Ru(cyclo[C(CHCH3)CHCHCHCH])(dmpd) adsorbed on Ru(0001) (dmpd: 2,4-dimethylpentadienyl) was studied in rev-vdW-DF2, where its net QTAIM charge on the adsorbate equals -0.90 e, its adsorption-induced work function shift Δφ for a surface area of 1.59 nm² per adsorbate equals -1.26 eV and its harmonic ν_max of the adsorbate equals 3080 cm-1.